Crystal; Space group; Case; Theory; Remark; Result
CaIrO₃; P6₃22, no. 182; substitutional gallium on the iridium site (Ga_Ir), 1 in 6; HSE06; -; density of electronic states g(E) within roughly 0.4 eV on either side of the Fermi level 0.263 states/eV per atom
PdCoO₂ delafossite; -; substitutional lutetium on the palladium site (Lu_Pd), 1 in 7; HSE06; -; density of electronic states g(E) within roughly 0.4 eV on either side of the Fermi level 0.128 states/eV per atom
ordered Ni₅Sn₀.₅Si₀.₅Se₂; Cmmm, no. 65; -; r2SCAN+rVV10; -; "density of electronic states g(E) within roughly 0.4 eV on either side of the Fermi level 0.575 states/eV per atom; alloy formation enthalpy from the I4/mmm parent compounds Ni₅SnSe₂ and Ni₅SiSe₂ 17.07 meV/atom"
Ta₄ZnC₂P; P6̄m2, no. 187; -; r2SCAN; -; density of electronic states g(E) within roughly 0.4 eV on either side of the Fermi level 0.297 states/eV per atom
Nb₃V₂C₂N₃; P3m1, no. 156; neutral niobium vacancy (Vac_Nb) (site 3 of 3), 40-atom cell; r2SCAN+SOC; -; density of electronic states g(E) within roughly 0.4 eV on either side of the Fermi level 0.431 states/eV per atom
FeCo₂Ga; Fm3̄m, no. 225; -; PBEsol; -; "density of electronic states g(E) within roughly 0.4 eV on either side of the Fermi level 0.487 states/eV per atom; spin polarisation near the Fermi level -9.28 %; highest spin moment of any atom 2.764 Bohr magnetons"
Zr₂VTe₆; -; neutral tellurium vacancy (Vac_Te) (next to 3 Zr) in a sheet, 27-atom cell; PBEsol; -; "density of electronic states g(E) within roughly 0.4 eV on either side of the Fermi level 0.535 states/eV per atom; spin polarisation near the Fermi level 26.95 %; highest spin moment of any atom 1.591 Bohr magnetons"
In2S; R-3m; Cd substituting for In (3-fold site), 1 in 16; HSE06; -; density of electronic states g(E) within roughly 0.4 eV on either side of the Fermi level 0.243 states/eV per atom
Ta₂RhAl₃; P6₃/mmc, no. 194; -; HSE06; -; density of electronic states g(E) within roughly 0.4 eV on either side of the Fermi level 0.458 states/eV per atom
WTiMo2Se8; Cm; -; optB88-vdW; -; density of electronic states g(E) within roughly 0.4 eV on either side of the Fermi level 0.360 states/eV per atom
USi₃; Pm3̄m, no. 221; -; HSEsol; -; density of electronic states g(E) within roughly 0.4 eV on either side of the Fermi level 0.505 states/eV per atom
Mg₇Sc; I4/mmm, no. 139; neutral magnesium-on-scandium antisite (Mg_Sc), 72-atom cell; PBEsol; -; density of electronic states g(E) within roughly 0.4 eV on either side of the Fermi level 0.548 states/eV per atom
SrRhPF; P4/nmm; S substituting for P, 1 in 8; HSE06; -; density of electronic states g(E) within roughly 0.4 eV on either side of the Fermi level 0.230 states/eV per atom
MoVSe₂Te₂; P6̄m2, no. 187; substitutional tantalum on the vanadium site (Ta_V), 1 in 4; r2SCAN+D3(BJ); -; "density of electronic states g(E) within roughly 0.4 eV on either side of the Fermi level 0.400 states/eV per atom; spin polarisation near the Fermi level 7.43 %; total magnetic moment per cell 4.114 Bohr magnetons; highest spin moment of any atom 1.408 Bohr magnetons"
Sr₂Ag₄ZnSn₃; C222, no. 21; substitutional lanthanum on the strontium site (La_Sr), 1 in 6; r2SCAN; -; density of electronic states g(E) within roughly 0.4 eV on either side of the Fermi level 0.430 states/eV per atom
CaLa2SbN; P4/mmm; -; PBEsol; -; density of electronic states g(E) within roughly 0.4 eV on either side of the Fermi level 0.660 states/eV per atom
Ta2MnSe4; P-1; Mo substituting for Mn, 1 in 4; vdW-DF-cx; -; "density of electronic states g(E) within roughly 0.4 eV on either side of the Fermi level 0.429 states/eV per atom; spin polarisation near the Fermi level 1.58 %; total magnetic moment per cell 3.522 Bohr magnetons; highest spin moment of any atom 4.008 Bohr magnetons"
NbMoWCrN₂; P4mm, no. 99; -; r2SCAN; -; "density of electronic states g(E) within roughly 0.4 eV on either side of the Fermi level 0.394 states/eV per atom; spin polarisation near the Fermi level 10.99 %; highest spin moment of any atom 2.530 Bohr magnetons; alloy formation enthalpy from the P4mm parent compounds NbMo₂CrN₂ and NbW₂CrN₂ -6.516 meV/atom"
TaIr; Pmma, no. 51; -; HSEsol; -; density of electronic states g(E) within roughly 0.4 eV on either side of the Fermi level 0.600 states/eV per atom
TaNb2WS8; R3m; Cl substituting for S (site 5 of 8), 1 in 24; rVV10; -; density of electronic states g(E) within roughly 0.4 eV on either side of the Fermi level 0.520 states/eV per atom
Ba₂CaRuO₆; Fm3̄m, no. 225; substitutional tantalum on the calcium site (Ta_Ca), 1 in 4; r2SCAN; not the ground state; "density of electronic states g(E) within roughly 0.4 eV on either side of the Fermi level 0.180 states/eV per atom; spin polarisation near the Fermi level 96.47 %; total magnetic moment per cell 11 Bohr magnetons; highest spin moment of any atom 1.553 Bohr magnetons"
Hf₃TiVN₅; R3m, no. 160; neutral hafnium vacancy (Vac_Hf) (site 2 of 3), 40-atom cell; r2SCAN; -; "density of electronic states g(E) within roughly 0.4 eV on either side of the Fermi level 0.391 states/eV per atom; spin polarisation near the Fermi level 27.18 %; highest spin moment of any atom 1.639 Bohr magnetons"
Hf3Mo2Pd; Cmmm; -; HSE06; -; density of electronic states g(E) within roughly 0.4 eV on either side of the Fermi level 0.799 states/eV per atom
Sc₅SbSe₄; C2/m, no. 12; -; OFR2; -; density of electronic states g(E) within roughly 0.4 eV on either side of the Fermi level 0.590 states/eV per atom